First-principles data

With transition-state theory on optB88-vdW//r2SCAN+rVV10, we obtain for the reaction HfCl4 → HfCl3* + Cl* at a full inhibitor layer of butanoic acid (bound by nPrCOOH → C4H7O2* + ½ H2; 6.3 per nm²) on clean (0001) surface of ruthenium (10 Pa gas pressure, 1.57 nm² cell) (remark: not checked against measurements; from a constrained structure, not a true saddle; the inhibitors move aside, over an unknown barrier; with estimated vibrations) an Arrhenius activation energy of the surface reaction starting from the adsorbed state at 250 °C of 3.33 eV, a log10 of the rate constant from the adsorbed state in s⁻¹ at 250 °C of -20.1 and a log10 γ (γ = reaction probability per collision) at 250 °C of -33.3.
Calculations on the reaction [C2H3O2]* + WF6 → F* + [C2H3O2]WF5 at a full inhibitor layer of acetic acid (bound by AcOH + OH* → C2H3O2* + H2O; 3.4 per nm²) on amorphous SiO2 surface bearing 4.1 OH groups per nm² (10 Pa gas pressure, 1.45 nm² cell) with transition-state theory on ωB97M-V//r2SCAN+rVV10 (remark: not checked against measurements; an unconfirmed saddle; one patch of a glass that a learned potential made; the slab has a lower form; with estimated vibrations) yield an Arrhenius activation energy of the surface reaction starting from the adsorbed state at 400 °C of 1.24 eV, a log10 of the rate constant from the adsorbed state in s⁻¹ at 400 °C of 1.4, a base-10 logarithm of the reverse rate coefficient in s⁻¹ at 400 °C of -1.5 and a log10 γ (γ = reaction probability per collision) at 400 °C of -12.0.
Calculations on the reaction Ru(EtCp)2 → C14H17Ru* + H* (by C-H scission; Ru(EtCp)2 = bis(ethylcyclopentadienyl)ruthenium) at a full inhibitor layer of hexanethiol (bound by HexSH → C6H13S* + ½ H2; 6.1 per nm²), less one molecule per cell, on clean (111) surface of copper (10 Pa gas pressure, 1.48 nm² cell) with transition-state theory on r2SCAN+rVV10 (remark: not checked against measurements; a higher saddle may lie on the way; an unconfirmed saddle; the inhibitors move aside, over an unknown barrier; with estimated vibrations) yield an Arrhenius activation energy of the surface reaction starting from the adsorbed state at 250 °C of 2.63 eV, a log10 A (s⁻¹), reaction from the adsorbed state, 250 °C of 13.9, a log10 of the rate constant from the adsorbed state in s⁻¹ at 250 °C of -11.5, a base-10 logarithm of the reverse rate coefficient in s⁻¹ at 250 °C of 10.5 and a log10 γ (γ = reaction probability per collision) at 250 °C of -24.4.
With transition-state theory on optB88-vdW//r2SCAN+rVV10, we obtain for the reaction [C5H4N]* + Mo(NtBu)2(NMe2)2 → NMe2* + [C5H4N]Mo(NtBu)2(NMe2)* (Mo(NtBu)2(NMe2)2 = bis(tert-butylimido)bis(dimethylamido)molybdenum) at a full inhibitor layer of pyridine (bound by pyridine → C5H4N* + ½ H2; 4.7 per nm²), less one molecule per cell, on bare W(110) (1.48 nm² cell, gas at 10 Pa) (remark: not checked against measurements; with estimated vibrations) an Arrhenius activation energy of the surface reaction starting from the adsorbed state at 250 °C of 3.16 eV, a log10 of the rate constant from the adsorbed state in s⁻¹ at 250 °C of -21.1, a base-10 logarithm of the reverse rate coefficient in s⁻¹ at 250 °C of 3.4 and a log10 of the site-normalized forward reaction rate in s⁻¹ at 250 °C, treating the reaction as irreversible of -25.9.